First-principles data

Crystal, Space group, Theory, Result
CdBeO2, Pbca, r2SCAN, calculated least direct gap 1.60 eV
NaSrP, Pnma, HSE06, calculated least direct gap 2.11 eV
BeCN2, Pnma, HSE06, calculated least direct gap 3.33 eV
TlFeTe2, C2/m, r²SCAN+rVV10, calculated least direct gap 0.71 eV
Cu3WO5, C2/m, r²SCAN+U, calculated least direct gap 0.17 eV
Zn3Sn3P4, P-1, r²SCAN+rVV10, calculated least direct gap 0.09 eV
MgZn2Be2Te5, C2, r²SCAN+rVV10, calculated least direct gap 2.87 eV
SrMn3O4, Cm, r²SCAN+U, calculated least direct gap 1.07 eV
InSnSiN3, Pnma, r²SCAN+rVV10, calculated least direct gap 1.50 eV
MgZnSi2As4, I-4, HSE06, calculated least direct gap 1.82 eV; density 4.10 g/cm³
LaSbO4, P21/c, r²SCAN+rVV10, calculated least direct gap 3.88 eV
BaSb2Te4, Pnma, HSEsol, calculated least direct gap 0.72 eV; calculated band gap with spin-orbit coupling 0.39 eV; density 6.19 g/cm³; energy above competing phases 10 meV/atom